According to r²SCAN, La at the Σ3 (111)[1-10] symmetric tilt grain boundary in bcc Mo (one solute atom per 0.69 nm²) (remark: not checked against measurements) has a solute energy at the fracture surface, left in place after cleavage, relative to substitutional solution in bulk Mo (negative = segregates) of -3.26 eV.

According to r²SCAN, Ge at the Mo/TiN coincidence phase boundary, (110) plane of Mo against the N-terminated (111) plane of TiN (interfacial solute density of one atom per 0.98 nm², 14:13 surface cells in coincidence at 0.8°, TiN side strained by 0.2% and -2.7%) (remark: not checked against measurements; an idealized interface, with no sites tried inside the TiN; the fracture surfaces are metastable) has a solute segregation energy to the free Mo fracture surface relative to a substitutional site in bulk Mo (negative if bound) of -2.16 eV.